First-principles data

compound, space group, case, functional, remark, result, measured
DyZnGa, P63/mmc, -, r2SCAN, -, calculated density 8.30 g/cm3; energy relative to the most stable decomposition products 42 meV per atom; density of states at the Fermi level 0.60 per eV per atom, -
LiDy2NbO6, R3, -, r2SCAN, 4f moments left out, magnetic moment per atom 0.00 Bohr magnetons per atom, -
PbMg4GeV2O12, I212121, temperature: 300, HSE06, -, "HSE06 lattice thermal conductivity along the most conductive direction at 300 K 2.38 W/mK; κL,avg (300 K, isotopically pure, BTE, HSE06) 2.05 W/mK; four-phonon scattering rate normalized to the total rate for heat-carrying phonons at 300 K (BTE at the HSE06 level) 8.2 %; Λ at κ_cum/κL = 0.5 (HSE06 phonon BTE, 300 K) 27.7 nm; BTE-calculated a-axis lattice thermal conductivity κL at T = 300 K at the HSE06 level 2.11 W/mK; κ_lat along the b axis at 300 K from the phonon Boltzmann equation in HSE06 2.38 W/mK", -
YCu3O3, Im-3, -, r2SCANh, -, "calculated smallest direct band-gap energy Eg,dir 2.34 eV; calculated density 5.92 g/cm3; energy relative to the most stable decomposition products 76 meV per atom", -
Cu2Mg2Hg3CdGa2Te10, C2, temperature: 300, r2SCAN+rVV10, -, "lattice thermal conductivity along the most conductive direction at 300 K (BTE, r2SCAN) 0.87 W/mK; isotope-pure κph at T = 300 K, averaged over directions (BTE, r2SCAN) 0.69 W/mK; relative weight of four-phonon processes in the scattering of heat-conducting phonons at 300 K from r2SCAN with van der Waals interactions 35 %; phonon MFP at 50% of cumulative κL at 300 K from the Boltzmann transport equation with r2SCAN 6.3 nm; lattice thermal conductivity along the a axis at 300 K from the Boltzmann transport equation with r2SCAN 0.79 W/mK; κph(300 K) parallel to b from the Peierls–Boltzmann equation at the r²SCAN level 0.35 W/mK", -
WRhPt, Imm2, -, r2SCAN, -, logarithmic average phonon frequency ω_log in r2SCAN 16.4 meV; intrinsic London penetration depth calculated with r²SCAN 36 nm; clean-limit coherence length (r2SCAN) 1469 nm; twice the first moment of the Eliashberg function α²F(ω) in r2SCAN 133 meV², -
Sm2BeO4, Pna21, -, PBEsol, -, volume per atom 11.5 Å^3/atom, -
BaHf(BO3)2, R-3, -, r2SCAN, -, high-frequency dielectric constant 3.19; wavenumber of the lowest optical phonon at the Γ point 76 cm^-1; max. Gamma-point phonon frequency (incl. LO/TO splitting) 1406 cm^-1, -
V5NiSi2, P-4m2, -, r2SCAN, -, calculated density 6.18 g/cm3; cohesive energy Ec 5.14 eV per atom; density of states at the Fermi level 0.806 per eV per atom, -
TlTmS2, R-3m, -, "PBEsol, with the gap widened to HSE06's", 4f levels left out, ε∞ (scissor-corrected to the HSE06 gap) 6.8; ε_static (Eg widened to the HSE06 value) 26.8, -
KBiTi2O6, Pma2, -, r2SCAN, -, calculated density 5.68 g/cm3; energy relative to the most stable decomposition products 17 meV per atom; cohesive energy Ec 5.62 eV per atom, "K0.5Bi0.5TiO3 (alloy, tetragonal, P4mm): density = 5.77 g/cm³ (ceramic, 298 K, X-ray density, powder XRD Rietveld)"
magnesium boron nitride, P4/mmm, -, "AMSET without the carriers' screening of phonons (r2SCAN's bands fitted to HSE06's, with spin-orbit coupling)", -, "ratio of POP to total scattering rate for electrons in the pristine crystal at T = 900 K 97 %; ratio of the maximum n-type power factor along the best axis to the worst-axis power factor at the same carrier concentration (AMSET, 900 K) 5.6; peak n-type thermoelectric power factor S²σ at 900 K along the most favorable axis, from AMSET 3.5 μW/(cm K²); AMSET n-type conductivity at 900 K for n = 10¹⁹ cm⁻³ 20 S/cm; AMSET carrier mobility at an n-type doping level of 10¹⁹ cm⁻³ and T = 900 K 13 cm²/(V s)", -
BaLa4Si3O13, P-6, -, HSE06, -, calculated bandgap 6.26 eV, -
Ti2Fe2Ir2ZnSi, P4mm, -, r2SCAN, -, E_form -0.59 eV per atom, -
Sr3CaO4, Pm-3m, -, r2SCAN, -, E_form -3.01 eV per atom, -
CdZnSb2, P21/c, -, HSE06, -, calculated bandgap 0.51 eV, -